First-principles data

At the OFR2 level, a lutetium dopant on a tantalum site in trirutile Ta2VO6 (1 in 8) (remark: not the ground state; doubtful: it includes the strain energy of another functional's geometry) shows a substitution energy of -2.44 eV.

According to DFT (PBEsol), Co2Ni3Si10 (I4/mmm) has a K_0 of 178 GPa.

According to DD-RSH-CAM, an antimony dopant on a bismuth site (site 1 of 2) in orthorhombic Ba2Bi2O7 (Imma, orthorhombic) (1 in 8) has a calculated widest gap in the density of states around E_F of 2.287 eV and a calculated highest occupied to lowest unoccupied eigenvalue gap of 2.287 eV.

At the hybrid DFT (HSE06) level, trigonal BaSi2 (P-3m1) shows a near-Fermi-level density of states (DOS, window half-width ≈ 0.4 eV) of 0.217 states/eV per atom.